First-principles data

[rev-vdW-DF2] CHC on Si-terminated NiSi2(111) with 15.6 preadsorbed Si atoms per nm², supercell area of 1.15 nm² (remark: the surface itself rearranges; the layer rearranges into a lower form than its reference): shortest bond from adsorbate C to surface Si = 1.82 Å, C-C bond length within the adsorbate = 1.22 Å, C-H bond length within the adsorbate = 1.07 Å